Calculated properties

Q: What does rev-vdW-DF2 give for Li₂IrCl₆ in R3̄?
A: The volume is 20 Å³ per atom.

Q: What does HSE06 give for the As_Ag[0] defect in Ca₂Pd₃AgAs₄ in P4̄m2 (supercell of 40 atoms)?
A: The average DOS within approximately ±0.4 eV of the Fermi level is 0.297 states/eV per atom.

Q: What does PBEsol+SOC give for L12 Ag₃In (remark: doubtful)?
A: The average DOS within approximately ±0.4 eV of the Fermi level is 0.326 states/eV per atom.

Task: estimate the N12-SX result for Cd2OTe in I-42d.
Answer: calculated VBM–CBM gap 0.5 eV

Task: estimate the r2SCAN result for the Pb_Al defect (8-fold site) in TiCo₂Al₃ in P4/mmm (substitution level 1/12).
Answer: average DOS within approximately ±0.4 eV of the Fermi level 0.618 states/eV per atom

Q: What does r2SCAN+D3(BJ)-ATM give for the (010) face of CaYO₂Cl in C2/m (5.9 Å thick film)?
A: The calculated direct band gap is 3.998 eV.

Task: estimate the r2SCAN result for the (001) surface of CoPSe in P213 (11.0 Å film).
Answer: valence band maximum below the vacuum level 5.2 eV

Q: What does PBEsol give for the (110) surface of InGaP2 in Pmc21 (10.3 Å film)?
A: The valence band maximum below the vacuum level is 5.2 eV.

Q: What does HSE06 give for the As_In[0] defect (site 5 of 5) in In₅GaP₄As₂ in P3m1 (36-atom cell, chemical potentials of the pure elements) (remark: doubtful: it includes the strain energy of another functional's geometry)?
A: The formation enthalpy is 2.3 eV.

Task: estimate the SevenNet-0 (machine-learned potential) result for Ba₃CaO₄ in Pm3̄m.
Answer: volume 20 Å³ per atom

Task: estimate the r2SCAN result for the Ni_Ag[0] defect in Ni₂AgAl₃ in P3m1 (supercell of 24 atoms).
Answer: average DOS within approximately ±0.4 eV of the Fermi level 0.494 states/eV per atom

Task: estimate the PBEsol result for the (100) surface of Na2BaSiSe4 in I-42m (3.7 Å film).
Answer: E_vac − E_CBM 3.6 eV